formula; case; theory; remark; result
I adatom on I-precovered (5.6 per nm²), Al-terminated RuAl(100); 1.07 nm² cell; optB88-vdW//rev-vdW-DF2; the same calculation in rev-vdW-DF2 missed its lab check on clean surfaces; "adsorption energy, with more negative values meaning stronger binding -2.46 eV; adsorption energy difference from the bare surface (positive if weaker) 0.69 eV"
CH2CCHNH2 on Al/Cu-terminated θ-CuAl2(101); -; r²SCAN+rVV10//rev-vdW-DF2; the same calculation in rev-vdW-DF2 missed its lab check; "adsorption energy, with more negative values meaning stronger binding -2.65 eV; E_f [CH4(g)/NH3(g)/H2(g) reference] 3.35 eV"
SiH3N(CH3)2 adsorbed on Si-terminated MnP-type RhSi(011) (axes b < a < c) precovered with 3.8 PF3 per nm²; 1.58 nm² cell; RPBE//rev-vdW-DF2; "the same calculation in rev-vdW-DF2 missed its lab check on clean surfaces; the layer rearranges into a higher form than its reference, and a lower one may exist; an adsorbed state may be short-lived; it may split as it lands"; "adsorption energy, with more negative values meaning stronger binding 0.99 eV; adsorption energy difference from the bare surface (positive if weaker) 1.60 eV"
Al(EtCp) adsorbed on Al-terminated NiAl(100); -; RPBE//rev-vdW-DF2; "the same calculation in rev-vdW-DF2 missed its lab check; an adsorbate's ring lies on the surface, and has nearly left its metal"; "adsorption energy, with more negative values meaning stronger binding -1.12 eV; formation energy, ΔE_form, using solid Al, CH4 gas and H2 gas as references 7.59 eV"